Simulation summary

WC-type TaN, neutral carbon interstitial (Cᵢ), (0001) biaxial strain ε = -1%, 36-atom cell, Ta-rich limit by PET-OMat-S (machine-learned potential) -> E_f 6.0 eV
ordered Hg₀.₅Zn₀.₅Te in No. 156, neutral oxygen interstitial (Oᵢ), vs. pure elements, 36 atoms/cell by PBE+D3(BJ) (remark: doubtful: it includes the strain energy of another functional's geometry) -> E_f -0.6 eV
PbSb₂O₃S₃ in No. 8, neutral vacant oxygen site (VO) (site 1 of 2), vs. pure elements, 27 atoms/cell by MACE-MPA-0 (machine-learned potential) -> E_f 2.4 eV
ordered Sn₀.₅Si₀.₅O₂ in No. 113, neutral vacant oxygen site (VO) (next to 2 Si and 1 Sn), vs. pure elements, 24 atoms/cell by DFT (PBE) -> E_f 3.8 eV
PbSiGe₂ in No. 31, neutral lead on the silicon site (PbSi), vs. pure elements, 32 atoms/cell by r2SCAN meta-GGA -> E_f 0.5 eV
ordered In₀.₅Al₀.₅P₀.₅Sb₀.₅ in No. 25, neutral vacant phosphorus site (VP), vs. pure elements, 32 atoms/cell by PBE+D3(BJ) (remark: doubtful: it includes the strain energy of another functional's geometry) -> E_f 2.4 eV
SnGeSiN₄ in No. 6, neutral tin on the germanium site (SnGe) (site 1 of 2), vs. pure elements, 28 atoms/cell by LAK (remark: doubtful: it includes the strain energy of another functional's geometry) -> E_f 1.1 eV
perovskite CsCdF₃, neutral copper interstitial (Cuᵢ), vs. pure elements, 40 atoms/cell by DFT-LDA (remark: doubtful: it includes the strain energy of another functional's geometry) -> E_f 3.3 eV
Mo2S3Se in P3m1, neutral S vacancy (site 2 of 3), 24-atom cell, from the pure elements by rVV10 (remark: doubtful: it includes the strain energy of another functional's geometry) -> E_f 2.9 eV
ZnAlInSe₄ in No. 82, neutral aluminum on the indium site (AlIn), vs. pure elements, 35 atoms/cell by PBE+D3(BJ) (remark: doubtful: it includes the strain energy of another functional's geometry) -> E_f -0.7 eV
BaAg₂SnSe₄ in No. 23, neutral vacant barium site (VBa), vs. pure elements, 32 atoms/cell by r2SCAN meta-GGA (remark: doubtful) -> E_f 6.2 eV
WMo3S6Se2 in P-6m2, neutral S-on-Mo antisite (site 2 of 2), 36-atom cell, from the pure elements by PBE+D3(BJ) -> E_f 5.7 eV
LiIn in No. 221, neutral lithium on the indium site (LiIn), supercell of 32 atoms, under lithium-rich conditions by PET-MAD-S 1.6 (machine-learned potential) -> E_f -0.6 eV
YSc₂Al₃N₆ in No. 12, neutral yttrium on the scandium site (YSc), vs. pure elements, 36 atoms/cell by SevenNet-0 (machine-learned potential) -> E_f 1.1 eV
orthorhombic SiSe₂, neutral vacant silicon site (VSi), supercell of 36 atoms, under silicon-rich conditions by r²SCAN+D4 (remark: doubtful: it includes the strain energy of another functional's geometry) -> E_f 4.0 eV
Cu₂Al₃ in No. 164, neutral carbon interstitial (Cᵢ), supercell of 30 atoms, under aluminum-rich conditions by MACE-MPA-0 (machine-learned potential) -> E_f 2.0 eV
ordered Si₀.₅Ge₂.₅N₄ in No. 6, neutral copper interstitial (Cuᵢ), vs. pure elements, 28 atoms/cell by SCAN (remark: doubtful: it includes the strain energy of another functional's geometry) -> E_f 3.6 eV
Hf₃NbN₄ in No. 221, neutral vacant nitrogen site (VN) (next to 6 Hf), vs. pure elements, 32 atoms/cell by PET-MAD-S 1.6 (machine-learned potential) -> E_f 3.2 eV
ZrTiInN in P-6m2, neutral In-on-Ti antisite, 32-atom cell, from the pure elements by r²SCAN+D3(BJ) -> E_f 3.7 eV
Ni₃Al₅ in No. 12, neutral vacant aluminum site (VAl) (next to 6 Al and 6 Ni), supercell of 32 atoms, under aluminum-rich conditions by r2SCAN meta-GGA (remark: doubtful: it includes the strain energy of another functional's geometry) -> E_f 0.9 eV
Zr₂CN in No. 123, neutral nitrogen self-interstitial (Nᵢ), vs. pure elements, 32 atoms/cell by DFT (PBE) -> E_f 2.9 eV
ordered Ge₀.₅Si₂.₅N₄ in No. 6, neutral nitrogen self-interstitial (Nᵢ), vs. pure elements, 28 atoms/cell by DFT (PBE) -> E_f 5.1 eV
Mg₃Pt₂Al in No. 227, neutral vacant magnesium site (VMg), vs. pure elements, 24 atoms/cell by DFT (PBE) (remark: doubtful: it includes the strain energy of another functional's geometry) -> E_f 1.9 eV
normal spinel MgAl₂O₄, neutral vacant oxygen site (VO), vs. pure elements, 28 atoms/cell by MACE-MPA-0 (machine-learned potential) -> E_f 8.1 eV
Ge₃C in No. 186, neutral carbon self-interstitial (Cᵢ), supercell of 32 atoms, under germanium-rich conditions by r2SCAN meta-GGA (remark: doubtful: it includes the strain energy of another functional's geometry) -> E_f 0.5 eV
HfPtSi in No. 216, neutral silicon self-interstitial (Siᵢ), vs. pure elements, 24 atoms/cell by DFT (PBE) -> E_f 3.3 eV
MgCd₃Zn₂O₆ in No. 156, neutral cadmium on the zinc site (CdZn) (site 1 of 2), vs. pure elements, 36 atoms/cell by DFT (PBEsol) (remark: doubtful: it includes the strain energy of another functional's geometry) -> E_f 0.7 eV
Na₇Al₃O₈ in No. 2, neutral lithium interstitial (Liᵢ), vs. pure elements, 36 atoms/cell by MACE-MPA-0+D3(BJ) (machine-learned potential) -> E_f 0.2 eV
TaWSe₄ in No. 187, neutral vacant tungsten site (VW), vs. pure elements, 24 atoms/cell by PET-OMAD-S (machine-learned potential) (remark: doubtful: it includes the strain energy of another functional's geometry) -> E_f 4.6 eV
rutile TiO2 in P42/mnm, neutral Ti vacancy, 24-atom cell, O-rich by DFT (PBE) (remark: doubtful: it includes the strain energy of another functional's geometry) -> E_f 5.4 eV
Na₆Cl₅Br in No. 12, neutral vacant chlorine site (VCl) (site 1 of 3), vs. pure elements, 36 atoms/cell by PBE+D4 (remark: doubtful: it includes the strain energy of another functional's geometry) -> E_f 4.8 eV
Bi₂ZrWO₈ in No. 5, neutral tungsten on the bismuth site (WBi) (site 2 of 2), vs. pure elements, 24 atoms/cell by DFT (PBEsol) (remark: doubtful) -> E_f 2.3 eV